According to DFT-r2SCAN, Fe3Pd5 (Cmmm) has a vibrational free energy at 50 K of 28 meV/atom, a vibrational free energy at 100 K of 24 meV/atom, a vibrational free energy at 200 K of 4 meV/atom, a vibrational free energy at 298 K of -27 meV/atom, a vibrational free energy at 600 K of -165 meV/atom and a vibrational free energy at 1000 K of -408 meV/atom.
According to DFT-r2SCAN, MgRuF6 (R-3) has a vibrational free energy at 50 K of 57 meV/atom, a vibrational free energy at 100 K of 56 meV/atom, a vibrational free energy at 200 K of 45 meV/atom, a vibrational free energy at 298 K of 26 meV/atom, a vibrational free energy at 600 K of -69 meV/atom and a vibrational free energy at 1000 K of -253 meV/atom.